Calculations on Nb3Se5Br7 (P21/m) with HSE06 yield a calculated bandgap energy of 1.9 eV.
Calculations on CaMnSi (No. 129) with HSE06 (remark: without scattering by spins, k-mesh untested) yield a κ_lat (a axis, 300 K, HSE06 BTE) of 9.73 W/m·K, a BTE-calculated LTC along the b axis at room temperature using HSE06 of 9.73 W/m·K, a lattice part of the thermal conductivity parallel to c at room temperature (Boltzmann transport theory, HSE06 hybrid DFT) of 6.82 W/m·K, a mean phonon thermal conductivity κ_ph at room temperature for isotopically pure material (Boltzmann transport, HSE06) of 8.96 W/m·K and a HSE06 BTE lattice thermal conductivity κ_L in the best-conducting direction at room temperature of 9.73 W/m·K.
Calculations on MgAuZn (No. 62) with r2SCAN yield a magnetic moment of 0.0 μ_B/atom.
Calculations on Fe4Si (No. 87) with r2SCAN+DMFT at 600 K with a fixed double counting, paramagnetic, with an assumed rate for phonons yield a ρ (paramagnetic, DMFT, T = 600 K) of 87 μΩ cm.